La2TiGaO6 (R-3) by PBE (remark: doubtful: the gap is so narrow that the bands may be inverted) => electron effective mass m* 1.92 m₀
HgPb2B2O6 (R-3m) by mBJ => electron effective mass m* 0.57 m₀
ZrCdO2Br2 (P4mm), same cell size and shape as PbZrO2Br2 by GLLB-SC => electron effective mass m* 0.50 m₀
matlockite-type BaFBr (P4/nmm) by r2SCAN => electron effective mass m* 0.52 m₀
Hf2ZrTiO8 (Pmm2), at 3 GPa by PBEsol (remark: doubtful) => electron effective mass m* 2.11 m₀
ZrHfSi2O8 (Amm2) by PBE => electron effective mass m* 0.40 m₀
NaTaSe3 (R3c) by PBEsol (remark: doubtful) => electron effective mass m* 0.47 m₀
Al4GaInSb6 (P3m1) by r²SCAN+D3(BJ) => electron effective mass m* 0.07 m₀
MoWS2Se2 (Pm), ε_biax = -4.5% in the (001) plane by GLLB-SC (remark: doubtful) => electron effective mass m* 0.42 m₀
GeTiO3 (P4mm) by rev-vdW-DF2 (remark: doubtful) => electron effective mass m* 1.21 m₀
AlTaO4 (Pbcn) by PBEsol (remark: doubtful) => electron effective mass m* 0.86 m₀
Ga2Al2SbPAs2 (Ama2) by TPSS => electron effective mass m* 0.15 m₀
SnMgO2 (Pm), 5 GPa by optB88-vdW => electron effective mass m* 0.53 m₀
Sc2Ge2Te5 (P-3m1) by rev-vdW-DF2 => electron effective mass m* 0.50 m₀
matlockite-type SrFBr, under +3.6% shear between [001] and [110] by PBEsol => electron effective mass m* 0.50 m₀
BiSbSe2Te (R3m) by PBEsol+D3 (remark: doubtful: the gap is so narrow that the bands may be inverted) => electron effective mass m* 0.11 m₀